Calculated properties

1. Yb2CoS2O14Te2 (No. 2): r2SCAN+U size of the spin moment per ytterbium atom with spin-orbit interaction included 0.86 μB, size of the spin moment per cobalt atom with spin-orbit interaction included 2.60 μB, spin contribution to the total magnetic moment with SOC 1.17 μB per formula unit
2. Mg3Pt12Bi (P4/mmm): r2SCAN avg. Bader charge (Mg) 1.66 e, avg. Bader charge (Pt) -0.50 e, avg. Bader charge (Bi) 1.06 e
3. OsGd3 (No. 62): r2SCAN volume 27 Å³ per atom
4. LuSeI (Pmmn): r2SCAN+rVV10 shifted to the HSE06 gap static refractive index n(0) 2.30, electronic dielectric constant 5.30, index of refraction at 589 nm 2.43, Δn(λ → ∞) 0.100, birefringence Δn at 589 nm 0.138, Abbe number Vd 13
5. Ga3Au2RhMg3 (No. 189): r2SCAN closest Rh–Ga contact distance 2.56 Å, closest Au–Ga contact distance 2.71 Å, closest Mg–Rh contact distance 2.80 Å
6. Zn4Ni3Sc2 (No. 69): r2SCAN small-sphere absorption in water over the 400–700 nm range 17 μm²/μm³, small-sphere absorption in water over the 700–1350 nm range 3.6 μm²/μm³
7. Ir2CoTa (No. 123), 193Ir nuclear gamma resonance (NGR) spectrum: r2SCAN Ir isomer shift relative to Ir metal 0.90 mm/s
8. Ir3RhSr2Ge4 (No. 115): r2SCAN partial DOS of Sr 4d states at EF per eV and Sr atom 0.35, partial DOS of Rh 4d states at EF per eV and Rh atom 0.30, partial DOS of Ir 5d states at EF per eV and Ir atom 0.49, partial DOS of Ge 4s states at EF per eV and Ge atom 0.048, partial DOS of Ge 4p states at EF per eV and Ge atom 0.36